Ge2STe (R3m) (at 4 GPa) was studied in rVV10, where its lowest zone-center optical phonon frequency (negative if imaginary) equals 61.69 cm⁻¹.
Sc3HfN4 (Cmmm) was studied in DFT (PBEsol), where its lowest zone-center optical phonon frequency (negative if imaginary) equals 165.6 cm⁻¹, its dimensionless electron–phonon coupling λ_el-ph equals 0.262 and its electron mean free path (EMFP) at 300 K equals 17.55 nm.
Within DFT (PBEsol), ordered Ga0.2Al0.8Sb (Imm2) is found to have a lowest zone-center optical phonon frequency (negative if imaginary) of 48.89 cm⁻¹, a direction-averaged lattice contribution to the thermal conductivity at 300 K of 29.63 W m⁻¹ K⁻¹ and a mean phonon thermal conductivity κ_ph at 300 K, excluding phonon-isotope scattering of 30.09 W m⁻¹ K⁻¹.
BeLiVO4 (I-4) was studied in DFT (PBEsol), where its lowest zone-center optical phonon frequency (negative if imaginary) equals 216.9 cm⁻¹, its mean electronic dielectric constant ε_∞ equals 3.562, its long-wavelength refractive index n_∞ averaged over polarisation directions equals 1.887 and its birefringence Δn (n_e − n_o) equals -0.018.